Calculated properties

BaLiTeF (space group P4/nmm), (110) plane strained biaxially by -2.4%, remaining dimensions unchanged by PET-MAD-S 1.6 (machine-learned potential) => elastic strain energy 8.103 meV/atom, mean biaxial stress (tension positive) -2.320 GPa
VSn2S2Se4 (space group Cm) by PBE+D3(BJ) => atomic volume 22.5 Å³ per atom
NbSiC2 (space group P3m1) by PBE => DOS within ~0.4 eV of EF 0.324 states/eV per atom
Ag2Ni3 (space group R-3m) by MACE-MPA-0 (machine-learned potential) => bulk modulus B0 135 GPa